{"formula": "gaseous TiCl3(OEt)", "case": "name: trichloro(ethoxo)titanium", "xc": "G0W0@ωB97X-D3(BJ)//ωB97X-D3(BJ)", "remark": "not checked against measurements", "ionisation energy of occupied level 1, counted from the highest, degenerate levels grouped [eV]": 11.4, "ionisation energy of occupied level 2, counted from the highest, degenerate levels grouped [eV]": 11.4, "ionisation energy of occupied level 3, counted from the highest, degenerate levels grouped [eV]": 12.3, "ionisation energy of occupied level 4, counted from the highest, degenerate levels grouped [eV]": 12.7, "ionisation energy of occupied level 5, counted from the highest, degenerate levels grouped [eV]": 12.7, "ionisation energy of occupied level 6, counted from the highest, degenerate levels grouped [eV]": 13.0}
{"formula": "gaseous Se(NEtMe)2", "case": "name: bis(ethylmethylamido)selenium", "xc": "G0W0@ωB97X-D3(BJ)//ωB97X-D3(BJ)", "ionisation energy of occupied level 1, counted from the highest, degenerate levels grouped [eV]": 8.2, "ionisation energy of occupied level 2, counted from the highest, degenerate levels grouped [eV]": 8.4, "ionisation energy of occupied level 3, counted from the highest, degenerate levels grouped [eV]": 9.4, "ionisation energy of occupied level 4, counted from the highest, degenerate levels grouped [eV]": 11.2, "ionisation energy of occupied level 5, counted from the highest, degenerate levels grouped [eV]": 12.3, "ionisation energy of occupied level 6, counted from the highest, degenerate levels grouped [eV]": 12.6}
{"formula": "gaseous CrCp(CO)(NO)", "case": "name: carbonyl(cyclopentadienyl)(nitrosyl)chromium", "xc": "G0W0@ωB97X-D3(BJ)//ωB97X-D3(BJ)", "remark": "not checked against measurements; spin-contaminated", "ionisation energy of occupied level 1, counted from the highest, degenerate levels grouped [eV]": 7.4, "ionisation energy of occupied level 2, counted from the highest, degenerate levels grouped [eV]": 7.8, "ionisation energy of occupied level 3, counted from the highest, degenerate levels grouped [eV]": 8.5, "ionisation energy of occupied level 4, counted from the highest, degenerate levels grouped [eV]": 8.7, "ionisation energy of occupied level 5, counted from the highest, degenerate levels grouped [eV]": 8.9, "ionisation energy of occupied level 6, counted from the highest, degenerate levels grouped [eV]": 9.4}
{"formula": "gaseous Au(OH)", "case": "name: hydroxogold", "xc": "G0W0@ωB97X-D3(BJ)//ωB97X-D3(BJ)", "remark": "not checked against measurements", "ionisation energy of occupied level 1, counted from the highest, degenerate levels grouped [eV]": 9.8, "ionisation energy of occupied level 2, counted from the highest, degenerate levels grouped [eV]": 10.1, "ionisation energy of occupied level 3, counted from the highest, degenerate levels grouped [eV]": 11.4, "ionisation energy of occupied level 4, counted from the highest, degenerate levels grouped [eV]": 11.6, "ionisation energy of occupied level 5, counted from the highest, degenerate levels grouped [eV]": 12.8, "ionisation energy of occupied level 6, counted from the highest, degenerate levels grouped [eV]": 13.1}
{"formula": "gaseous CrF", "case": "name: chromium monofluoride", "xc": "G0W0@ωB97X-D3(BJ)//ωB97X-D3(BJ)", "remark": "not checked against measurements", "ionisation energy of occupied level 1, counted from the highest, degenerate levels grouped [eV]": 8.0, "ionisation energy of occupied level 2, counted from the highest, degenerate levels grouped [eV]": 9.3, "ionisation energy of occupied level 3, counted from the highest, degenerate levels grouped [eV]": 9.6, "ionisation energy of occupied level 4, counted from the highest, degenerate levels grouped [eV]": 12.7, "ionisation energy of occupied level 5, counted from the highest, degenerate levels grouped [eV]": 13.3, "ionisation energy of occupied level 6, counted from the highest, degenerate levels grouped [eV]": 13.5}
{"formula": "gaseous Ga(SMe)3", "case": "name: tris(methanethiolato)gallium", "xc": "G0W0@ωB97X-D3(BJ)//ωB97X-D3(BJ)", "ionisation energy of occupied level 1, counted from the highest, degenerate levels grouped [eV]": 9.1}
{"formula": "gaseous CoCp(CO)2", "case": "name: dicarbonyl(cyclopentadienyl)cobalt", "xc": "G0W0@ωB97X-D3(BJ)//ωB97X-D3(BJ)", "remark": "not checked against measurements", "ionisation energy of occupied level 1, counted from the highest, degenerate levels grouped [eV]": 7.4, "ionisation energy of occupied level 2, counted from the highest, degenerate levels grouped [eV]": 7.7, "ionisation energy of occupied level 3, counted from the highest, degenerate levels grouped [eV]": 8.3, "ionisation energy of occupied level 4, counted from the highest, degenerate levels grouped [eV]": 9.5, "ionisation energy of occupied level 5, counted from the highest, degenerate levels grouped [eV]": 9.8, "ionisation energy of occupied level 6, counted from the highest, degenerate levels grouped [eV]": 9.8}
{"formula": "gaseous WCl3(OH)", "case": "name: trichloro(hydroxo)tungsten", "xc": "G0W0@ωB97X-D3(BJ)//ωB97X-D3(BJ)", "remark": "not checked against measurements", "ionisation energy of occupied level 1, counted from the highest, degenerate levels grouped [eV]": 8.2, "ionisation energy of occupied level 2, counted from the highest, degenerate levels grouped [eV]": 11.6, "ionisation energy of occupied level 3, counted from the highest, degenerate levels grouped [eV]": 12.0, "ionisation energy of occupied level 4, counted from the highest, degenerate levels grouped [eV]": 12.2, "ionisation energy of occupied level 5, counted from the highest, degenerate levels grouped [eV]": 12.7, "ionisation energy of occupied level 6, counted from the highest, degenerate levels grouped [eV]": 12.8}
{"formula": "gaseous CuCp(C2H4)", "case": "name: (cyclopentadienyl)(ethylene)copper", "xc": "G0W0@ωB97X-D3(BJ)//ωB97X-D3(BJ)", "remark": "not checked against measurements", "ionisation energy of occupied level 1, counted from the highest, degenerate levels grouped [eV]": 7.5, "ionisation energy of occupied level 2, counted from the highest, degenerate levels grouped [eV]": 7.7, "ionisation energy of occupied level 3, counted from the highest, degenerate levels grouped [eV]": 9.5, "ionisation energy of occupied level 4, counted from the highest, degenerate levels grouped [eV]": 9.9, "ionisation energy of occupied level 5, counted from the highest, degenerate levels grouped [eV]": 10.3, "ionisation energy of occupied level 6, counted from the highest, degenerate levels grouped [eV]": 11.5}
{"formula": "gaseous AlH2(vinyl)", "case": "name: dihydrido(vinyl)aluminium", "xc": "G0W0@ωB97X-D3(BJ)//ωB97X-D3(BJ)", "ionisation energy of occupied level 1, counted from the highest, degenerate levels grouped [eV]": 10.6}
{"formula": "gaseous Ca(allyl)2", "case": "name: bis(allyl)calcium", "xc": "G0W0@ωB97X-D3(BJ)//ωB97X-D3(BJ)", "ionisation energy of occupied level 1, counted from the highest, degenerate levels grouped [eV]": 7.5}
{"formula": "gaseous In(iPr)3", "case": "name: triisopropylindium", "xc": "G0W0@ωB97X-D3(BJ)//ωB97X-D3(BJ)", "ionisation energy of occupied level 1, counted from the highest, degenerate levels grouped [eV]": 8.1}
{"formula": "gaseous V(NMe2)", "case": "name: (dimethylamido)vanadium", "xc": "G0W0@ωB97X-D3(BJ)//ωB97X-D3(BJ)", "remark": "not checked against measurements", "ionisation energy of occupied level 1, counted from the highest, degenerate levels grouped [eV]": 6.5, "ionisation energy of occupied level 2, counted from the highest, degenerate levels grouped [eV]": 7.2, "ionisation energy of occupied level 3, counted from the highest, degenerate levels grouped [eV]": 7.6, "ionisation energy of occupied level 4, counted from the highest, degenerate levels grouped [eV]": 8.1, "ionisation energy of occupied level 5, counted from the highest, degenerate levels grouped [eV]": 11.0, "ionisation energy of occupied level 6, counted from the highest, degenerate levels grouped [eV]": 12.8}
{"formula": "gaseous W(iPr)F5", "case": "name: pentafluoro(isopropyl)tungsten", "xc": "G0W0@ωB97X-D3(BJ)//ωB97X-D3(BJ)", "remark": "not checked against measurements", "ionisation energy of occupied level 1, counted from the highest, degenerate levels grouped [eV]": 10.8, "ionisation energy of occupied level 2, counted from the highest, degenerate levels grouped [eV]": 13.1, "ionisation energy of occupied level 3, counted from the highest, degenerate levels grouped [eV]": 14.3, "ionisation energy of occupied level 4, counted from the highest, degenerate levels grouped [eV]": 14.4, "ionisation energy of occupied level 5, counted from the highest, degenerate levels grouped [eV]": 14.6, "ionisation energy of occupied level 6, counted from the highest, degenerate levels grouped [eV]": 14.8}
{"formula": "gaseous TeOF2", "case": "name: difluorooxotellurium", "xc": "G0W0@ωB97X-D3(BJ)//ωB97X-D3(BJ)", "ionisation energy of occupied level 1, counted from the highest, degenerate levels grouped [eV]": 11.6}
{"formula": "gaseous TeMe", "case": "name: methyltellurium", "xc": "G0W0@ωB97X-D3(BJ)//ωB97X-D3(BJ)", "remark": "not checked against measurements", "ionisation energy of occupied level 1, counted from the highest, degenerate levels grouped [eV]": 8.0, "ionisation energy of occupied level 2, counted from the highest, degenerate levels grouped [eV]": 8.4, "ionisation energy of occupied level 3, counted from the highest, degenerate levels grouped [eV]": 9.4, "ionisation energy of occupied level 4, counted from the highest, degenerate levels grouped [eV]": 11.2, "ionisation energy of occupied level 5, counted from the highest, degenerate levels grouped [eV]": 11.5, "ionisation energy of occupied level 6, counted from the highest, degenerate levels grouped [eV]": 14.9}
{"formula": "gaseous Sn(vinyl)3", "case": "name: trivinyltin", "xc": "G0W0@ωB97X-D3(BJ)//ωB97X-D3(BJ)", "remark": "not checked against measurements", "ionisation energy of occupied level 1, counted from the highest, degenerate levels grouped [eV]": 7.5, "ionisation energy of occupied level 2, counted from the highest, degenerate levels grouped [eV]": 10.0, "ionisation energy of occupied level 3, counted from the highest, degenerate levels grouped [eV]": 10.4, "ionisation energy of occupied level 4, counted from the highest, degenerate levels grouped [eV]": 10.6, "ionisation energy of occupied level 5, counted from the highest, degenerate levels grouped [eV]": 13.1, "ionisation energy of occupied level 6, counted from the highest, degenerate levels grouped [eV]": 13.9}
{"formula": "gaseous TaF3Cl", "case": "name: chlorotrifluorotantalum", "xc": "G0W0@ωB97X-D3(BJ)//ωB97X-D3(BJ)", "remark": "not checked against measurements", "ionisation energy of occupied level 1, counted from the highest, degenerate levels grouped [eV]": 8.6, "ionisation energy of occupied level 2, counted from the highest, degenerate levels grouped [eV]": 12.8, "ionisation energy of occupied level 3, counted from the highest, degenerate levels grouped [eV]": 13.0, "ionisation energy of occupied level 4, counted from the highest, degenerate levels grouped [eV]": 14.0, "ionisation energy of occupied level 5, counted from the highest, degenerate levels grouped [eV]": 15.4, "ionisation energy of occupied level 6, counted from the highest, degenerate levels grouped [eV]": 15.7}
{"formula": "gaseous GeH3(NEtMe)", "case": "name: (ethylmethylamino)germane", "xc": "G0W0@ωB97X-D3(BJ)//ωB97X-D3(BJ)", "ionisation energy of occupied level 1, counted from the highest, degenerate levels grouped [eV]": 8.6, "ionisation energy of occupied level 2, counted from the highest, degenerate levels grouped [eV]": 11.6, "ionisation energy of occupied level 3, counted from the highest, degenerate levels grouped [eV]": 12.2, "ionisation energy of occupied level 4, counted from the highest, degenerate levels grouped [eV]": 12.6, "ionisation energy of occupied level 5, counted from the highest, degenerate levels grouped [eV]": 13.1, "ionisation energy of occupied level 6, counted from the highest, degenerate levels grouped [eV]": 14.0}
{"formula": "gaseous Co(MeCp)(CO)", "case": "name: carbonyl(methylcyclopentadienyl)cobalt", "xc": "G0W0@ωB97X-D3(BJ)//ωB97X-D3(BJ)", "remark": "not checked against measurements", "ionisation energy of occupied level 1, counted from the highest, degenerate levels grouped [eV]": 7.5, "ionisation energy of occupied level 2, counted from the highest, degenerate levels grouped [eV]": 7.5, "ionisation energy of occupied level 3, counted from the highest, degenerate levels grouped [eV]": 7.8, "ionisation energy of occupied level 4, counted from the highest, degenerate levels grouped [eV]": 8.1, "ionisation energy of occupied level 5, counted from the highest, degenerate levels grouped [eV]": 8.2, "ionisation energy of occupied level 6, counted from the highest, degenerate levels grouped [eV]": 8.5}
{"formula": "gaseous CMe2", "case": "name: dimethylcarbon", "xc": "G0W0@ωB97X-D3(BJ)//ωB97X-D3(BJ)", "remark": "a ground state's spin is unsure", "ionisation energy of occupied level 1, counted from the highest, degenerate levels grouped [eV]": 8.5, "ionisation energy of occupied level 2, counted from the highest, degenerate levels grouped [eV]": 12.8, "ionisation energy of occupied level 3, counted from the highest, degenerate levels grouped [eV]": 14.1, "ionisation energy of occupied level 4, counted from the highest, degenerate levels grouped [eV]": 14.7, "ionisation energy of occupied level 5, counted from the highest, degenerate levels grouped [eV]": 15.6, "ionisation energy of occupied level 6, counted from the highest, degenerate levels grouped [eV]": 18.1}
{"formula": "gaseous MnOF2", "case": "name: difluorooxomanganese", "xc": "G0W0@ωB97X-D3(BJ)//ωB97X-D3(BJ)", "remark": "not checked against measurements", "ionisation energy of occupied level 1, counted from the highest, degenerate levels grouped [eV]": 11.7, "ionisation energy of occupied level 2, counted from the highest, degenerate levels grouped [eV]": 13.2, "ionisation energy of occupied level 3, counted from the highest, degenerate levels grouped [eV]": 13.3, "ionisation energy of occupied level 4, counted from the highest, degenerate levels grouped [eV]": 13.7, "ionisation energy of occupied level 5, counted from the highest, degenerate levels grouped [eV]": 14.1, "ionisation energy of occupied level 6, counted from the highest, degenerate levels grouped [eV]": 14.9}
{"formula": "gaseous TiF4(CO)", "case": "name: carbonyltetrafluorotitanium", "xc": "G0W0@ωB97X-D3(BJ)//ωB97X-D3(BJ)", "remark": "not checked against measurements", "ionisation energy of occupied level 1, counted from the highest, degenerate levels grouped [eV]": 14.5, "ionisation energy of occupied level 2, counted from the highest, degenerate levels grouped [eV]": 15.2, "ionisation energy of occupied level 3, counted from the highest, degenerate levels grouped [eV]": 15.7, "ionisation energy of occupied level 4, counted from the highest, degenerate levels grouped [eV]": 16.1, "ionisation energy of occupied level 5, counted from the highest, degenerate levels grouped [eV]": 16.6, "ionisation energy of occupied level 6, counted from the highest, degenerate levels grouped [eV]": 16.9}
{"formula": "gaseous Zr(CH2Ph)Cl3", "case": "name: (benzyl)trichlorozirconium", "xc": "G0W0@ωB97X-D3(BJ)//ωB97X-D3(BJ)", "remark": "not checked against measurements", "ionisation energy of occupied level 1, counted from the highest, degenerate levels grouped [eV]": 8.6, "ionisation energy of occupied level 2, counted from the highest, degenerate levels grouped [eV]": 10.0, "ionisation energy of occupied level 3, counted from the highest, degenerate levels grouped [eV]": 10.7, "ionisation energy of occupied level 4, counted from the highest, degenerate levels grouped [eV]": 11.2, "ionisation energy of occupied level 5, counted from the highest, degenerate levels grouped [eV]": 11.5, "ionisation energy of occupied level 6, counted from the highest, degenerate levels grouped [eV]": 11.7}